With WC, we obtain for CoAlGe in P4/nmm a calculated band gap of 0.00 eV.